1. Al<sub>6</sub>As<sub>2</sub>P<sub>3</sub>Sb in Cm, #8, lattice fixed to that of Ga<sub>6</sub>P<sub>3</sub>SbAs<sub>2</sub>: r2SCAN (remark: without LO-TO splitting) maximum zone-center phonon frequency (no LO-TO splitting) 441 cm-1
2. ordered Cd<sub>0.75</sub>Zn<sub>0.25</sub>Se in I-42m, #121: PBEsol (remark: without LO-TO splitting) maximum zone-center phonon frequency (no LO-TO splitting) 206 cm-1
3. Al<sub>2</sub>Ga<sub>2</sub>In<sub>3</sub>Sb<sub>7</sub> in I-4m2, #119: HSE06 (remark: without LO-TO splitting) maximum zone-center phonon frequency (no LO-TO splitting) 327 cm-1
4. B19 IrMo in Pmma, #51, under uniaxial strain of -2% in the [001] direction: HSE06 (remark: without LO-TO splitting) maximum zone-center phonon frequency (no LO-TO splitting) 241 cm-1
5. AuIn<sub>2</sub> in Fm-3m, #225, under uniaxial strain of +0.8% in the [111] direction: HISS (remark: without LO-TO splitting) maximum zone-center phonon frequency (no LO-TO splitting) 122 cm-1
6. ordered Cd<sub>0.75</sub>Mg<sub>0.25</sub>S<sub>0.25</sub>Te<sub>0.75</sub> in P3m1, #156: PET-MAD-S 1.6+D3(BJ) (machine-learned potential) (remark: without LO-TO splitting) maximum zone-center phonon frequency (no LO-TO splitting) 293 cm-1
7. CdAt2 in R-3m, at 2 GPa: rVV10 (remark: without LO-TO splitting) maximum zone-center phonon frequency (no LO-TO splitting) 121 cm-1
8. AsNiSb in P2<sub>1</sub>/c, #14: PET-OMAD-S (machine-learned potential) (remark: without LO-TO splitting) maximum zone-center phonon frequency (no LO-TO splitting) 270 cm-1